Calculated properties

| Compound | System | Theory | Remark | Initial-state O 1s core-level shift (CLS) from the mean O binding energy in the defect-free film [eV] | Initial-state oxygen 1s core-electron binding energy minus that of the same atom without the defect [eV] |
|---|---|---|---|---|---|
| low-density a-InGaZnO<sub>4</sub> model with ρ = 4.75 g·cm⁻³ | O atom (bonded to 1 In, 1 Ga and 1 Zn; 2.90 Å from the defect) at an O vacancy (charge 0; the missing O was bonded to 1 In and 2 Ga; nearest metals Ga at 1.5 Å, In at 1.9 Å, Ga at 2.7 Å, Zn at 3.2 Å and Zn at 3.3 Å) | r²SCAN | not checked against measurements; a learned potential made the glass; with the core hole its sign may differ | 0.40 | 0.19 |